DFT results

crystal; symmetry; case; functional; remark; result
the Zr vacancy on Si/Zr-terminated CrB-type ZrSi(001); -; ideal cut; DFT (PBEsol); "the same calculation in r2SCAN missed its lab check on pure metals' adatoms; uses lower magnetic states in which it wasn't relaxed; this ideal face wouldn't be stable in equilibrium"; "Em (∥ [100]) 2.45 eV; E_f + Em, diffusion ∥ [100], stoichiometric, 300 °C 3.17 eV"
wurtzite AlN; P63mc; Ni on Al's site, neutral, 3 unpaired electrons, 1e20 defects/cm³, averaged over directions; PBEsol (partly with r²SCAN force constants) + T-matrix and Boltzmann transport; "the same calculation in r2SCAN missed its lab check; leaves out scattering by the defect's spin or reorientation"; "phonon thermal conductivity at 300 K with mean free paths limited to 20 nm by boundary scattering 28.4 W/m·K; phonon thermal conductivity at 300 K with mean free paths limited to 100 nm by boundary scattering 59.3 W/m·K; phonon thermal conductivity at 300 K with mean free paths limited to 1000 nm by boundary scattering 102 W/m·K"
amorphous form of InGaZnO₄; -; "O atom (bonded to 4 Zn; 3.28 Å from the defect) at an O vacancy (charge +2; the missing O was bonded to 1 In, 1 Ga and 1 Zn; nearest metals Zn at 2.3 Å, In at 2.6 Å, Ga at 2.7 Å, Zn at 3.2 Å and In at 3.4 Å)"; HSE06 on r²SCAN geometries; "such values missed their lab check; a learned potential made the glass"; C_Q(¹⁷O) 2.53 MHz
metal-insulator-metal stack (monoclinic HfO₂(010), Mo(110) electrodes, O excess of 5.6 atoms/nm²); -; "Hf atom (bonded to 7 O at 2.01 to 2.24 Å; 3.2 Å into the monoclinic HfO2(010) from the electrode's outer plane) in a stack"; LAK ΔSCF on r²SCAN geometries; "atoms' shifts narrowly missed their lab check; one small model of the interface; the shift's zero is unsure by a few tenths of an eV; the frozen core made Hf's shifts 21% too large in test molecules"; Hf 4f core-level shift with respect to the mean binding energy 3–5.5 Å from the metal in m-HfO₂(010) -0.31 eV
ferroelectric orthorhombic HfO₂; -; strontium incorporated on the hafnium sublattice; DD-RSH-CAM; -; "zero-phonon energy for electron capture at a centre of charge -1 5.27 eV; relaxation energy E_rel (electron capture, initial charge -1) 1.62 eV; mean energy of the phonons coupled to electron capture by a center of charge -1 67 meV; Huang–Rhys factor (lower bound) for electron capture in the -1 charge state 24.1; classical barrier for electron capture by multiphonon emission at a center of charge -1 2.05 eV; peak emission energy Eem for electron capture at charge -1 (if radiative) 3.65 eV"
N-incorporated SiO₂ on 4H-SiC(112̄0); -; mean line of the regular Si atoms inside the 4H-SiC in a stack; HSE06 ΔSCF; one small model of the interface; Si 2p XPS peak position in binding energy (4H-SiC VBM at zero, calibrated to one measured peak) 99.26 eV
a-In-Zn-O (cation ratio In:Zn = 1:2); -; Zn atom (bonded to 4 O at 1.92 to 2.09 Å), defect-free, quenched sample 2; DFT (r2SCAN); "such values missed their lab check; a learned potential made the glass"; "⁶⁷Zn quadrupole coupling constant (C_Q) 21.0 MHz; quadrupole asymmetry parameter η 0.15"
clean C54-TiSi₂(001); -; "reaction AcOH → OAc* + H* (by O-H scission, with further changes of bonds; AcOH = acetic acid), 1.57 nm² cell"; r²SCAN+rVV10; "other bonds change too; the slab has a lower form"; "Bader net atomic charge of the reacting Ti at the saddle point 1.39 e; Bader net atomic charge of the reacting O at the saddle point -1.11 e; Bader net atomic charge of the reacting H at the saddle point 0.03 e"
dissociative ionization of gaseous Mo(CO)₅(OH₂) to Mo(CO)₄(OH₂)⁺ + CO + 2e⁻ by electron impact; -; -; B2GP-PLYP-D3(BJ)//ωB97X-D3(BJ); not checked against measurements; 0 K thermochemical limit for the reaction 9.17 eV
amorphous TiO₂ surface bearing 4.1 OH groups per nm²; -; "reaction [C4H9S]* + Ru(EtCp)2 → EtCp* + [C4H9S]Ru(EtCp) (Ru(EtCp)2 = bis(ethylcyclopentadienyl)ruthenium) at a full inhibitor layer of butanethiol (bound by BuSH + OH* → C4H9S* + H2O; 2.7 per nm²), 1.46 nm² cell, gas at 10 Pa"; transition-state theory on HSE06-D3(BJ)//r²SCAN+rVV10; "not checked against measurements; from a constrained structure, not a true saddle; one patch of a glass that a learned potential made; the constraint may raise the top; the products lie above the transition state; with estimated vibrations"; "Arrhenius activation energy for reaction from the adsorbed state (250 °C) 2.16 eV; log10 of the first-order rate constant for reaction of the adsorbed species, in s⁻¹, at 250 °C -8.1; log10 of the reaction probability per surface collision at 250 °C -18.5"
alpha-quartz O₂Si; -; oxygen vacancy paired with nitrogen incorporated on the oxygen sublattice, charge -1; DFT (r2SCAN); such values missed their lab check; "defect-induced change in the 1s binding energy of one oxygen atom 2.2 Å from the center of the defect (initial-state model, relative to the perfect crystal) -1.31 eV; defect-induced change in the 1s binding energy of one oxygen atom 2.3 Å from the center of the defect (initial-state model, relative to the perfect crystal) -1.37 eV; defect-induced change in the 1s binding energy of one oxygen atom 3.1 Å from the center of the defect (initial-state model, relative to the perfect crystal) -0.98 eV; O 1s BE shift vs. the defect-free crystal in the initial-state approximation (single atom 3.3 Å from the defect centre, 3rd highest in value of 3 environments at this distance) -1.35 eV; initial-state O 1s core-level binding energy shift relative to the pristine crystal for an atom 3.3 Å from the defect center (2nd highest value among 3 inequivalent site types at that distance) -0.86 eV; initial-state ΔEB(O 1s), defective minus perfect crystal, for a single atom 3.3 Å from the defect centre (highest signed value of 3 site types there) -0.72 eV"
reaction NbH3Cp2* → NbH2Cp2* + H* on Si-terminated NbSi2(10-12) precovered with 4.9 I per nm²; -; 2.05 nm² cell; optB88-vdW//rev-vdW-DF2; "the same calculation in rev-vdW-DF2 missed its lab check on clean surfaces' barriers; the surface itself rearranges; the barrier may be far too high, as the path may not begin at the reactant's lowest pose; the layer rearranges into a higher form than its reference, and a lower one may exist"; reaction barrier measured from the adsorbed reactant 1.95 eV
anatase cell of 8 TiO₂ units with 1 Al and 1 V occupying Ti positions; -; lowest arrangement found, stress-free, space group P2, the ideal anatase cell's axes a ≤ b; DFT (PBEsol); "not checked against measurements; functionals disagree on whether it's polar; includes local shifts around the defects"; "mean Ti polar displacement along the a axis 0.002 Å; average Ti polar off-centering along b 0.002 Å; mean polar off-centring of titanium along the c axis 0.000 Å"
reaction Ru(CH2CHCH2)(CH2CHCH)(cod)* → Ru(CH2CHCH2)(cod)* + CH2CHCH* on Ru(0001); -; cod: 1,5-cyclooctadiene; harmonic transition-state theory on optB88-vdW//rev-vdW-DF2; the same calculation in rev-vdW-DF2 missed its lab check on barriers; "decadic logarithm of the forward rate coefficient in s⁻¹ at 200 °C 6.4; decadic logarithm of the forward rate coefficient in s⁻¹ at 300 °C 7.7; decadic logarithm of the forward rate coefficient in s⁻¹ at 400 °C 8.6; log10 of the reverse rate constant in s⁻¹ at 300 °C, per site at unit coverages 6.5"
gas-phase silyl group transfer between HfI₄ and Si₂H₆ producing Hf(SiH₃)I₃ and SiH₃I; -; -; transition-state theory with Eckart tunneling on CCSD(T)//ωB97X-D3(BJ); "not checked against measurements; its basis overbinds saddles with such heavy atoms, so the barrier is probably too low"; "log10 of the bimolecular rate constant in cm³/(molecule·s) at 100 °C (high-pressure limit) -34.2; log10 of the bimolecular rate constant in cm³/(molecule·s) at 200 °C (high-pressure limit) -30.0; log10 of the bimolecular rate constant in cm³/(molecule·s) at 300 °C (high-pressure limit) -27.2; log10 of the bimolecular rate constant in cm³/(molecule·s) at 400 °C (high-pressure limit) -25.3"
polar orthorhombic ZrO₂ with both Sn substitution (3.12% of cation sites) and uncompensated O-site vacancies (1.56% of O sites); -; stress-free, one quasi-random Zr31SnO63 cell, single domain, axis 1 the long one and 3 along the polarization as counted from fluorite; hybrid DFT (HSE06); not checked against measurements; "C44 84 GPa; C55 75 GPa; C66 111 GPa"
amorphous indium gallium zinc oxide with an atomic ratio of In:Ga:Zn = 4:2:3; -; Zn atom (bonded to 4 O at 1.92 to 1.99 Å), defect-free, quenched sample 4; HSE06 on r²SCAN geometries; "such values missed their lab check; a learned potential made the glass"; ⁶⁷Zn quadrupole coupling constant (C_Q) 28.8 MHz
Zr; P63/mmc; O migration by the interstitial mechanism, in the fastest direction, nearly isotropic, under 1 bar of O2, as if the solution stayed dilute and no compound formed; r²SCAN+rVV10 + harmonic transition-state theory on rescaled r²SCAN geometries and vibrations; "the same calculation in r2SCAN missed its lab check on diffusivities; beyond the dilute limit, so only a formal value"; "log10 P (permeability in atoms/m/s, T = 100 °C) 72.8; log10 P (permeability in atoms/m/s, T = 400 °C) 48.4; log10 P (permeability in atoms/m/s, T = 800 °C) 37.1"
rhombohedral LiO₃Ta; R3c; LiNbO3-type structure, in tension along [10-1-1], other stresses relaxed; DFT (r2SCAN); -; "ε_trans along [1̄21̄0] at ε_axial = +10% -1.7 %; ε_trans along [1̄21̄0] at ε_axial = +12.5% -1.6 %"
tetragonal Si₂W; I4/mmm; Mo impurity, rich limits set by the pure elements or spontaneous vacancies, ignoring other compounds; DFT (r2SCAN); "not checked against measurements; may not be converged with the cell's size; this route is in doubt"; "equilibrium Ea for interstitial diffusion from the ground-state site, W-rich 10.19 eV; equilibrium Ea for interstitial diffusion from the ground-state site, Si-rich 11.13 eV"
NH₂N/Mo(110); -; -; rev-vdW-DF2; -; "closest N(ads)–Mo(surf) contact 2.04 Å; length of the N–N bond in the adsorbed state 1.41 Å; d_N–H of the adsorbed species 1.03 Å"
the reaction HCHO* → CH2* + O* on Al/Ir-terminated IrAl(110); -; -; harmonic transition-state theory on optB88-vdW//rev-vdW-DF2; the same calculation in rev-vdW-DF2 missed its lab check on barriers; "decadic logarithm of the forward rate coefficient in s⁻¹ at 200 °C 9.4; decadic logarithm of the forward rate coefficient in s⁻¹ at 300 °C 10.1; decadic logarithm of the forward rate coefficient in s⁻¹ at 400 °C 10.6; log10 of the reverse rate constant in s⁻¹ at 300 °C, per site at unit coverages 5.8; log₁₀ of the surface reaction probability per collision from the gas phase at 300 °C 0.0"
gas-phase dissociative ionization e⁻ + WO(NMe2) → W(NMe2)⁺ + O + 2 e⁻; -; -; PBE0-D3(BJ)//ωB97X-D3(BJ); not checked against measurements; 0 K thermochemical limit for the reaction 13.51 eV
NiCl₂(101̄4) with one added NiCl₂ unit; -; reaction Ni(TMEDA)* + 2 Cl* → NiCl2(TMEDA)(g) (TMEDA = tetramethylethylenediamine) at the added Ni atom (originally bonded to 4 Cl), 1.44 nm² cell; HSE06-D3(BJ)//r²SCAN+rVV10; not checked against measurements; energy cost of releasing the etch product from the surface into the gas phase 1.45 eV